At the r2SCAN+U fit to orders level, MgMn2SnO6 (R3) (transition: Curie) shows a mean-field TC from exchange constants fitted to the energies of magnetic configurations of 244 K, a Curie-Weiss temperature from energy mapping of 215 K, a spin-wave bandwidth from exchange constants fitted to magnetic orderings of 67 meV and a magnon stiffness by total-energy mapping analysis of 74 meV Å².